PBEsol on r2SCAN+rVV10 geometries gives a free-standing ZrO2 slab (parent phase: tetragonal P42/nmc, orientation: (112), cation layers: 8) (Miller indices referred to a 3.6 × 3.6 × 5.2 Å cell, 1 H2O adsorbed per 37 Å² surface cell on each side) (remark: the same calculation in r2SCAN+rVV10 missed its lab check; the bare film is only metastable; it may have no barrier to the lower form; only metastable) a binding energy per adsorbed H2O relative to the pristine film (negative for favorable binding) of -2.147 eV.